Computed values

Tm4IrHg3 in Cmmm by PBEsol, quasi-harmonic to first order → mean linear thermal expansion from 300 to 1000 K by PBEsol 12.6 10⁻⁶/K, mean linear thermal expansion at 300 K by PBEsol 12.5 10⁻⁶/K, mean Grüneisen parameter at 300 K by PBEsol 1.79, thermal pressure coefficient at 300 K by PBEsol 3.34 MPa/K